DFT results

- a-SiO₂, one HCl molecule: r2SCAN on r2SCAN+rVV10 geometries (remark: not checked against measurements; a learned potential made the glass) median permeation barrier over 5 cells (highest point on the lowest-barrier path through the glass, relative to the free gas) 1.48 eV, activation energy for diffusion, from the most stable site to the top of the easiest path through the glass (median of 5 cells) 1.70 eV